Simulation summary

O₆PbVW (No. 99) by r2SCAN → volume 13.9 Å³ per atom